{"compound": "W(110) with a (2×1) overlayer of 0.5 ML O in threefold hollow sites", "system": "RuO4 adsorbed, supercell area of 1.13 nm²", "method": "r²SCAN+rVV10", "remark": "not checked against measurements; a bond of the adsorbed molecule is much longer than in the gas; includes a rearrangement of the surface", "molecular adsorption energy, E(surface + molecule) − E(surface) − E(molecule) [eV]": -7.41}
{"compound": "OCH3-terminated α-cristobalite SiO2(101) (4.9 OCH3/nm²)", "system": "reaction SiMe3(NMe2) → SiMe3* + NMe2* (opening one of the surface's Si-O bonds; SiMe3(NMe2) = (dimethylamino)trimethylsilane), in-plane cell area 1.63 nm², pressure of the gas 10 Pa", "method": "transition-state theory on optB88-vdW//r²SCAN+rVV10", "remark": "r2SCAN+rVV10 missed its lab check on sticking probabilities; a higher saddle may lie on the way; a lower, reacted state exists; an unconfirmed saddle; from a constrained structure, not a true saddle; with estimated vibrations", "log10 of the rate constant from the adsorbed state in s⁻¹ at 250 °C": -21.4}
{"compound": "clean Ru(10-10)", "system": "reaction HfCl4 → HfCl3* + Cl* at a full inhibitor layer of aniline (bound by aniline → C6H6N* + ½ H2; 3.3 per nm²), in-plane cell area 0.92 nm², pressure of the gas 10 Pa", "method": "transition-state theory on r²SCAN+rVV10", "remark": "not checked against measurements; from a constrained structure, not a true saddle; may include the layer's own decomposition; r2SCAN+rVV10's magnetism here may be an artefact; with estimated vibrations", "log10 of the pre-exponential factor for the reaction from the adsorbed state in s⁻¹ at 250 °C": 13.1}
{"compound": "clean TiC(100) surface", "system": "tetrakis(dimethylamido)hafnium adsorbed on a full inhibitor layer of butanethiol (bound by BuSH → C4H9S* + H*; 2.5 per nm²), supercell area of 1.21 nm²", "method": "optB88-vdW//r²SCAN+rVV10", "remark": "not checked against measurements", "molecular adsorption energy, E(surface + molecule) − E(surface) − E(molecule) [eV]": -1.19}
{"compound": "bare Mo(110)", "system": "reaction [O]* + Mo(cht)(CO)3 → [O]Mo(cht)(CO)2* + CO (Mo(cht)(CO)3 = tricarbonyl(cycloheptatriene)molybdenum) at a full inhibitor layer of acetic acid (bound by AcOH → C2H3O* + O* + ½ H2; 3.9 per nm²), 1.54 nm² cell, gas at 10 Pa", "method": "transition-state theory on optB88-vdW//r²SCAN+rVV10", "remark": "not checked against measurements; from a constrained structure, not a true saddle; with estimated vibrations", "Arrhenius Ea of the reaction from the adsorbed state at 250 °C [eV]": 1.22, "log10 of the rate constant from the adsorbed state in s⁻¹ at 250 °C": -2.1, "log10 of the reactive sticking coefficient at 250 °C": -12.2}
{"compound": "(-111) facet of monoclinic HfO2 bearing 2.3 terminal and 2.3 bridging hydroxyl (OH) groups per square nanometer", "system": "reaction O-H* + HfCl4 → O-HfCl3* + HCl at a full inhibitor layer of (dimethylamino)trimethylsilane (bound by SiMe3(NMe2) + H* → SiC3H9* + C2H7N; 3.1 per nm²), supercell area of 1.31 nm²", "method": "r²SCAN+rVV10", "remark": "not checked against measurements; a higher saddle may lie on the way; an unconfirmed saddle", "transition-state energy relative to the separated reactants [eV]": 2.49, "activation energy Ea referenced to the adsorbed state [eV]": 2.83, "shift of the transition-state energy by the inhibitor, inhibited less uninhibited surface, each at its best site [eV]": 4.97}
{"compound": "clean TiN(100) surface", "system": "H2 adsorbed on a full inhibitor layer of benzenethiol (bound by PhSH → C6H5S* + ½ H2; 2.8 per nm²), supercell area of 1.78 nm²", "method": "optB88-vdW//r²SCAN+rVV10", "remark": "r2SCAN+rVV10 missed its lab check on layers' densities and losses", "molecular adsorption energy, E(surface + molecule) − E(surface) − E(molecule) [eV]": -0.16}
{"compound": "a-Si3N4 with an areal density of 4.3 per nm² for NH2 and 4.3 per nm² for NH", "system": "reaction N-H* + Ir(MeCp)(chd) → N-Ir(MeCp)(chd·H)* (Ir(MeCp)(chd) = (1,3-cyclohexadiene)(methylcyclopentadienyl)iridium), in-plane cell area 1.16 nm², pressure of the gas 10 Pa", "method": "transition-state theory on optB88-vdW//r²SCAN+rVV10", "remark": "r2SCAN+rVV10 missed its lab check on sticking probabilities; its edge-sharing tetrahedra may be unusually reactive; one patch of a glass that a learned potential made; the product can fall back, so it assumes a further step that takes 1 s; the saddle may be that of another motion; the slab has a lower form; with estimated vibrations", "log10 of the net rate per site in s⁻¹ at 150 °C, for this reaction in the absence of competing ones": -12.7, "log10 of the net rate per site in s⁻¹ at 250 °C, for this reaction in the absence of competing ones": -13.0, "log10 of the net rate per site in s⁻¹ at 350 °C, for this reaction in the absence of competing ones": -13.4, "log10 of the net rate per site in s⁻¹ at 450 °C, for this reaction in the absence of competing ones": -13.6}